Calculated properties

Formula, Symmetry, Case, Functional, Remark, Result
HNa3Se, #221, -, r²SCAN, -, net spin moment 0.00 μ_B/atom
CN2Ti3, #12, -, r²SCAN, -, mean atomic volume 9.7 Å3/atom
PbSc3Te6, #148, (10-14) slab, r²SCAN, -, ionization energy 5.21 eV
AuCdZn2, #63, -, GGA-PBEsol, -, mean atomic volume 16.2 Å3/atom
wurtzite aluminum arsenide, #186, "temperature: 300, bands: hse06, carriers: holes, doping: 19", r²SCAN's bands fitted to HSE06's (with spin-orbit coupling), -, E_g used (HSE06+SOC) 2.29 eV
Ta9W, #83, spin-orbit: if heavy, "Eliashberg theory (on r²SCAN's linear response, with PBEsol's spin-orbit correction)", -, "T_c (isotropic Migdal–Eliashberg) 6.2 K; T_c (anisotropic Eliashberg, r2SCAN, any SOC correction included) 6.4 K; electron-phonon coupling constant λ 0.84; logarithmic moment ω_log of the Eliashberg spectral function at the r2SCAN level, after any spin-orbit correction 12.9 meV; electronic heat capacity coefficient calculated with r2SCAN, after any correction for spin-orbit interaction 50.34 mJ/(mol K²); London magnetic penetration depth of the defect-free crystal (r2SCAN plus any SOC correction) 40 nm"
Rb2TlGaTe4, I-42m, -, HSE, -, theoretical E_g 1.18 eV
Hf3N2O3, #63, "wavelength: 248, thickness: 2000, diameter: 50, bias: 3, gap: HSE06, bands: semilocal, shift: 0.26", "HSE06, with r²SCAN's spin-orbit correction and a shift set by hand", with an input set by hand, theoretical band gap energy E_g of the photodiode material 4.83 eV